Calculated properties

At the B1WC level, ScAs3S6 (space group P2_1/m) shows a computed maximum bandgap in the neighbourhood of the Fermi energy of 1.313 eV and a computed highest occupied to lowest unoccupied eigenvalue gap of 1.313 eV.
At the RS-DDH level, P substituting for O (site 1 of 2) in MgAl2TiO6 (space group R3) (1 in 24) shows a computed maximum bandgap in the neighbourhood of the Fermi energy of 2.968 eV, a computed highest occupied to lowest unoccupied eigenvalue gap of 2.968 eV, a cell spin magnetic moment of 1 Bohr magnetons and a maximum spin magnetic moment on a single atom of 0.428 Bohr magnetons.